Calculated properties

[HSE06 on r²SCAN geometries] amorphous InZnO_x (In/Zn = 1/2), O atom (bonded to 2 In and 2 Zn; 3.24 Å from the defect) at an O vacancy holding one H (charge -1; as H on metal; the missing O was bonded to 4 Zn; nearest metals Zn at 1.7 Å, Zn at 1.7 Å, Zn at 1.9 Å, Zn at 2.3 Å and Zn at 3.2 Å) (remark: such values missed their lab check; a learned potential made the glass; it may ionize in a larger cell; metals trap two of the electrons, and in HSE06 such forms are almost never as stable as charge +1): C_Q(¹⁷O) = 3.36 MHz
[HSE06 on r²SCAN geometries] amorphous In-Ga-Zn oxide (In:Ga:Zn = 3:1:2), O atom (bonded to 1 In and 3 Zn; 3.94 Å from the defect) at an O vacancy holding two H (charge +2; as one H on metal and a hydroxyl; the missing O was bonded to 4 In; nearest metals In at 2.1 Å, In at 2.3 Å, In at 2.3 Å, In at 2.6 Å and Ga at 3.5 Å) (remark: such values missed their lab check; a learned potential made the glass): C_Q(¹⁷O) = 1.03 MHz
[HSE06 on r²SCAN geometries] amorphous In-Ga oxide (In:Ga = 1:1), O atom (bonded to 1 In and 2 Ga; 2.68 Å from the defect) at an O vacancy holding one H (charge -1; as H on metal; the missing O was bonded to 3 In and 1 Ga; nearest metals Ga at 1.9 Å, In at 2.4 Å, In at 2.6 Å, In at 2.7 Å and In at 3.1 Å) (remark: such values missed their lab check; a learned potential made the glass; it may ionize in a larger cell; metals trap two of the electrons, and in HSE06 such forms are almost never as stable as charge +1; includes a lasting rearrangement of the glass): C_Q(¹⁷O) = 6.16 MHz
[LAK on r²SCAN geometries] amorphous 5:1:6 indium-gallium-zinc oxide, O atom (bonded to 2 In and 2 Zn; 3.63 Å from the defect) at an O vacancy holding one H (charge -1; as H on metal; the missing O was bonded to 2 In and 1 Ga; nearest metals Ga at 1.6 Å, In at 1.7 Å, In at 2.4 Å, Zn at 3.3 Å and Zn at 3.7 Å) (remark: such values missed their lab check; a learned potential made the glass; it may ionize in a larger cell; metals trap two of the electrons, and in HSE06 such forms are almost never as stable as charge +1): C_Q(¹⁷O) = 4.16 MHz
[LAK on r²SCAN geometries] InGaZnO4 with an amorphous structure, O atom (bonded to 2 Ga and 1 Zn; 3.28 Å from the defect) at interstitial H (charge -1; as H on metal; nearest metals Zn at 1.6 Å, In at 1.9 Å, Zn at 2.5 Å, Ga at 3.5 Å and Ga at 3.5 Å) (remark: such values missed their lab check; a learned potential made the glass; usually not the lowest form at this charge): C_Q(¹⁷O) = 3.19 MHz
[r2SCAN] amorphous Ga-Zn oxide (Ga:Zn = 1:5), O atom (bonded to 1 Ga and 3 Zn; 3.37 Å from the defect) at interstitial H (charge +1; as a hydroxyl; nearest metals Zn at 2.4 Å, Zn at 2.5 Å, Zn at 2.6 Å, Zn at 2.8 Å and Zn at 2.8 Å) (remark: such values missed their lab check; a learned potential made the glass): C_Q(¹⁷O) = -2.51 MHz, electric field gradient asymmetry parameter = 0.34
[r2SCAN] amorphous In-Ga oxide (In:Ga = 2:1), O atom (bonded to 4 In; 3.25 Å from the defect) at an O vacancy (charge 0; the missing O was bonded to 3 In; nearest metals In at 1.7 Å, In at 2.0 Å, In at 2.2 Å, In at 3.2 Å and In at 3.3 Å) (remark: such values missed their lab check; a learned potential made the glass): C_Q(¹⁷O) = -2.23 MHz, electric field gradient asymmetry parameter = 0.82
[HSE06 on r²SCAN geometries] amorphous InZnO_x (In/Zn = 1/5), O atom (bonded to 1 In and 3 Zn at 1.95 to 2.26 Å), defect-free, melt-quenched sample 6 (remark: such values missed their lab check; a learned potential made the glass): C_Q(¹⁷O) = -1.88 MHz